r²SCAN+rVV10 predicts that Ba3Ca2Sb4 (space group C2/m) has an interband part of Im ε(ω) at a photon energy of 3 eV of 11 and an interband part of Im ε(ω) at a photon energy of 5 eV of 6.4.

r²SCAN+U gives La3NiAl2O9 (space group P-3m1) an interband part of Im ε(ω) at a photon energy of 3 eV of 0.23 and an interband part of Im ε(ω) at a photon energy of 5 eV of 1.5.

DFT (r2SCAN) predicts that intermetallic TiNbPdCu (space group P4mm) has an interband part of Im ε(ω) at a photon energy of 0.5 eV of 29, an interband part of Im ε(ω) at a photon energy of 0.75 eV of 28, an interband part of Im ε(ω) at a photon energy of 1 eV of 28, an interband part of Im ε(ω) at a photon energy of 1.25 eV of 33, an interband part of Im ε(ω) at a photon energy of 1.5 eV of 41 and an interband part of Im ε(ω) at a photon energy of 2 eV of 29.

DFT (r2SCAN) predicts that AlP₂Pd₇Te₂ (space group I4/mmm) has an interband part of Im ε(ω) at a photon energy of 0.5 eV of 26, an interband part of Im ε(ω) at a photon energy of 0.75 eV of 33, an interband part of Im ε(ω) at a photon energy of 1 eV of 40, an interband part of Im ε(ω) at a photon energy of 1.25 eV of 45, an interband part of Im ε(ω) at a photon energy of 1.5 eV of 42 and an interband part of Im ε(ω) at a photon energy of 2 eV of 27.